Calculated properties

Within rVV10, AlCoNiRh [#47] (remark: doubtful: the cell and its end members may not have kept one structure) is found to have a formation energy referenced to the P4/mmm phases of AlCo2Ni and AlRh2Ni of 44.86 meV atom⁻¹.
Br6Pb2V [#12] was studied in r²SCAN+rVV10, where its mean Br-site bond distance (CN = 3) equals 2.941 angstrom.
BaPtSe [#194] was studied in DFT-r2SCAN (remark: without LO-TO splitting), where its highest phonon wavenumber at q = 0 (without LO–TO splitting) equals 123 cm^-1.
CuGePS [#160] (with the lattice vectors of CuGePSe) was studied in PBEsol+SOC, where its density of states N(E) averaged over approximately E_F ± 0.2 eV equals 0.098 states/eV per atom.
MoS3 [Imma] was studied in revTPSS, where its density of states N(E) averaged over approximately E_F ± 0.4 eV equals 0.641 states/eV per atom.
Within HSE12s, AgCa2Si [#225] is found to have a density of states N(E) averaged over approximately E_F ± 0.2 eV of 0.338 states/eV per atom and an average v_F of 6.591 10⁵ m/s.
Within PET-OMAD-S (machine-learned potential), AgAl4LaMg [#123] is found to have an elastic stiffness constant C44 of 37.58 GPa, a Poisson's ratio from the Hill-averaged bulk and shear moduli of 0.261, an isotropic aggregate V_P of 5.133 km s⁻¹, a transverse elastic wave velocity in the polycrystal of 2.920 km s⁻¹ and a Debye characteristic temperature from elastic data of 352.5 K.
Within rev-vdW-DF2, AlHfNi6 [#187] is found to have a mean atomic volume of 12.0 Å3/atom.
Within DFT-PBEsol, Zn3SeTe2 [P-4m2] is found to have a frequency of the lowest Γ-point optical mode (negative values denote imaginary frequencies) of 38.69 cm^-1, an average lattice thermal conductivity at 300 K of 10.75 W m-1 K-1, a lattice thermal conductivity perpendicular to the c axis at 300 K of 11.62 W m-1 K-1, a c-axis component of the lattice thermal conductivity tensor at 300 K of 9.023 W m-1 K-1 and an average lattice thermal conductivity of the isotopically pure crystal at 300 K of 11.09 W m-1 K-1.
Within DFT-r2SCAN, strontium dioxide [#71] (uniaxially strained by +2% along [100]) is found to have a frequency of the lowest Γ-point optical mode (negative values denote imaginary frequencies) of 177.1 cm^-1.
Cu2Mg3Se5 [#166] was studied in DFT-r2SCAN, where its ΔE_f equals -0.80 eV/atom.
Within DFT-PBEsol, LaO6SrTi2 [#121] (remark: without LO-TO splitting) is found to have a highest phonon wavenumber at q = 0 (without LO–TO splitting) of 738 cm^-1.